| compound | system | theory | remark | ¹⁷O C_Q [MHz] |
|---|---|---|---|---|
| a-InGaZnO4 (low density, 4.75 g/cc) | O atom (bonded to 1 In, 1 Ga and 1 Zn; 2.98 Å from the defect) at an O vacancy holding one H (charge +1; as H on metal; the missing O was bonded to 1 In and 3 Zn; nearest metals Zn at 1.9 Å, In at 1.9 Å, Zn at 2.0 Å, Zn at 3.1 Å and Zn at 3.2 Å) | HSE06 on r²SCAN geometries | such values missed their lab check; a learned potential made the glass | 4.75 |